Computed values

According to r2SCAN meta-GGA, AsCeMnO (#129) has a mean Bader basin volume (Ce) of 19.0 Å³, a mean Bader basin volume (Mn) of 13.7 Å³, a mean Bader basin volume (As) of 28.4 Å³ and a mean Bader basin volume (O) of 13.0 Å³.
At the r2SCAN+rVV10 level, Nd4Sb3 (I-43d) shows a mean Bader basin volume (Nd) of 23.1 Å³ and a mean Bader basin volume (Sb) of 39.8 Å³.
At the r2SCAN meta-GGA level, AuCu3Ga4La2 (#115) shows a mean Bader basin volume (La) of 22.0 Å³, a mean Bader basin volume (Cu) of 16.8 Å³, a mean Bader basin volume (Au) of 24.0 Å³ and a mean Bader basin volume (Ga) of 17.7 Å³.
At the r2SCAN meta-GGA level, Au3In5La2 (#36) shows a mean Bader basin volume (La) of 23.1 Å³, a mean Bader basin volume (Au) of 27.1 Å³ and a mean Bader basin volume (In) of 22.5 Å³.
According to r2SCAN+rVV10, Br2F4IrTl2 (#12) has a mean Bader basin volume (Tl) of 27.8 Å³, a mean Bader basin volume (Ir) of 13.3 Å³, a mean Bader basin volume (Br) of 30.2 Å³ and a mean Bader basin volume (F) of 14.2 Å³.
At the r2SCAN meta-GGA level, BaNiSi3 (#107) shows a mean Bader basin volume (Ba) of 22.6 Å³, a mean Bader basin volume (Ni) of 15.6 Å³ and a mean Bader basin volume (Si) of 18.1 Å³.
According to r2SCAN meta-GGA, GaGeMn2Rh4 (#166) has a mean Bader basin volume (Mn) of 9.9 Å³, a mean Bader basin volume (Rh) of 16.4 Å³, a mean Bader basin volume (Ga) of 11.4 Å³ and a mean Bader basin volume (Ge) of 12.7 Å³.
According to r2SCAN meta-GGA, Al2BaSi2 (#164) has a mean Bader basin volume (Ba) of 27.7 Å³, a mean Bader basin volume (Al) of 9.4 Å³ and a mean Bader basin volume (Si) of 37.4 Å³.
At the r2SCAN meta-GGA level, Ba3CdGe2O8 (#164) shows a mean Bader basin volume (Ba) of 23.8 Å³, a mean Bader basin volume (Cd) of 13.3 Å³, a mean Bader basin volume (Ge) of 7.8 Å³ and a mean Bader basin volume (O) of 15.3 Å³.
According to r2SCAN+rVV10, Ca4LaTe5 (#139) has a mean Bader basin volume (Ca) of 14.9 Å³, a mean Bader basin volume (La) of 24.2 Å³ and a mean Bader basin volume (Te) of 47.9 Å³.
According to r2SCAN meta-GGA, Cu2Ag3Au8 (P2/m) has a mean Bader basin volume (Cu) of 10.9 Å³, a mean Bader basin volume (Ag) of 15.7 Å³ and a mean Bader basin volume (Au) of 19.0 Å³.
According to r2SCAN+rVV10, Ba6IrN (#12) has a mean Bader basin volume (Ba) of 47.5 Å³, a mean Bader basin volume (Ir) of 44.6 Å³ and a mean Bader basin volume (N) of 20.6 Å³.
At the r2SCAN+U level, MgMn4O8 (R-3m) shows a mean Bader basin volume (Mg) of 4.7 Å³, a mean Bader basin volume (Mn) of 7.5 Å³ and a mean Bader basin volume (O) of 13.9 Å³.
At the r2SCAN meta-GGA level, Al4IrLaPd2 (#166) shows a mean Bader basin volume (La) of 25.4 Å³, a mean Bader basin volume (Ir) of 26.7 Å³, a mean Bader basin volume (Pd) of 25.9 Å³ and a mean Bader basin volume (Al) of 10.3 Å³.
At the r2SCAN meta-GGA level, AuFe13Pr6 (#140) shows a mean Bader basin volume (Pr) of 25.1 Å³, a mean Bader basin volume (Fe) of 15.0 Å³ and a mean Bader basin volume (Au) of 36.2 Å³.
According to r2SCAN+rVV10, HgK4P2 (#166) has a mean Bader basin volume (K) of 25.4 Å³, a mean Bader basin volume (Hg) of 42.1 Å³ and a mean Bader basin volume (P) of 48.2 Å³.
According to r2SCAN meta-GGA, Mg2Sc (#191) has a mean Bader basin volume (Sc) of 24.4 Å³ and a mean Bader basin volume (Mg) of 16.9 Å³.
At the r2SCAN+rVV10 level, C12H10Cl2N4Zn (#15) shows a mean Bader basin volume (Zn) of 12.3 Å³, a mean Bader basin volume (C) of 10.3 Å³, a mean Bader basin volume (N) of 13.2 Å³, a mean Bader basin volume (H) of 5.7 Å³ and a mean Bader basin volume (Cl) of 36.2 Å³.
At the r2SCAN+rVV10 level, Br2Cl4IrTl2 (#12) shows a mean Bader basin volume (Tl) of 28.9 Å³, a mean Bader basin volume (Ir) of 14.3 Å³, a mean Bader basin volume (Br) of 29.5 Å³ and a mean Bader basin volume (Cl) of 26.0 Å³.
At the r2SCAN meta-GGA level, Hf2MnNi3 (#194) shows a mean Bader basin volume (Hf) of 14.2 Å³, a mean Bader basin volume (Mn) of 12.9 Å³ and a mean Bader basin volume (Ni) of 14.4 Å³.
According to r2SCAN meta-GGA, Ca3N4 (#12) has a mean Bader basin volume (Ca) of 12.9 Å³ and a mean Bader basin volume (N) of 17.3 Å³.
According to r2SCAN meta-GGA, F4SrZn (#14) has a mean Bader basin volume (Sr) of 16.4 Å³, a mean Bader basin volume (Zn) of 9.2 Å³ and a mean Bader basin volume (F) of 14.2 Å³.
According to r2SCAN meta-GGA, Sc5Y (#155) has a mean Bader basin volume (Y) of 26.8 Å³ and a mean Bader basin volume (Sc) of 24.3 Å³.
At the r2SCAN meta-GGA level, AlIn6Mg12 (#148) shows a mean Bader basin volume (Mg) of 9.8 Å³, a mean Bader basin volume (In) of 49.2 Å³ and a mean Bader basin volume (Al) of 33.6 Å³.
According to r2SCAN meta-GGA, FeMo2Ni6 (#12) has a mean Bader basin volume (Mo) of 13.2 Å³, a mean Bader basin volume (Fe) of 10.7 Å³ and a mean Bader basin volume (Ni) of 11.3 Å³.
At the r2SCAN+rVV10 level, Na2Pb3PuSe6 (#12) shows a mean Bader basin volume (Na) of 9.6 Å³, a mean Bader basin volume (Pb) of 25.5 Å³, a mean Bader basin volume (Pu) of 20.5 Å³ and a mean Bader basin volume (Se) of 35.1 Å³.
At the r2SCAN+rVV10 level, K5PaTe5 (C2/m) shows a mean Bader basin volume (K) of 23.1 Å³, a mean Bader basin volume (Pa) of 23.3 Å³ and a mean Bader basin volume (Te) of 56.9 Å³.
At the r2SCAN meta-GGA level, IrSSb (#61) shows a mean Bader basin volume (Ir) of 19.1 Å³, a mean Bader basin volume (Sb) of 19.6 Å³ and a mean Bader basin volume (S) of 18.3 Å³.
According to r2SCAN+rVV10, ordered PtTe0.5Se0.5 (#160) has a mean Bader basin volume (Pt) of 18.9 Å³, a mean Bader basin volume (Te) of 25.5 Å³ and a mean Bader basin volume (Se) of 21.6 Å³.
According to r2SCAN+rVV10, HfPbRb2Te4 (#10) has a mean Bader basin volume (Rb) of 30.1 Å³, a mean Bader basin volume (Pb) of 27.1 Å³, a mean Bader basin volume (Hf) of 15.8 Å³ and a mean Bader basin volume (Te) of 46.7 Å³.
At the r2SCAN meta-GGA level, Ta5Ga2Ge (I4/mcm) shows a mean Bader basin volume (Ta) of 16.4 Å³, a mean Bader basin volume (Ga) of 16.9 Å³ and a mean Bader basin volume (Ge) of 16.9 Å³.
According to r2SCAN meta-GGA, Au2GaGeLa (#129) has a mean Bader basin volume (La) of 22.3 Å³, a mean Bader basin volume (Au) of 24.1 Å³, a mean Bader basin volume (Ga) of 15.8 Å³ and a mean Bader basin volume (Ge) of 17.8 Å³.